Q: What does r2SCAN give for Nb3Co4Al (P4/mmm)?
A: The ΔEf is -0.2 eV per atom.